| crystal | space group | method | result |
|---|---|---|---|
| monoclinic Ru3Ge | P2_1, #4 | DFT-r2SCAN | crystallographic density Dx 11.22 g/cc; energy above the convex hull of competing phases 54 meV per atom; cohesive energy of the solid 5.77 eV atom⁻¹; DOS(EF) 0.67 per eV per atom |
| rhombohedral Y2Mg3P4 | R-3m, #166 | r2SCAN+rVV10 | crystallographic density Dx 3.29 g/cc; energy above the convex hull of competing phases 87 meV per atom; cohesive energy of the solid 4.35 eV atom⁻¹ |
| hexagonal Tb6CrTe2 | P-62m, #189 | DFT-r2SCAN | crystallographic density Dx 8.33 g/cc; energy above the convex hull of competing phases 28 meV per atom; DOS(EF) 0.73 per eV per atom |
| monoclinic GaZr3N5 | C2/m, #12 | DFT-r2SCAN | crystallographic density Dx 5.86 g/cc; energy above the convex hull of competing phases 81 meV per atom; cohesive energy of the solid 6.34 eV atom⁻¹ |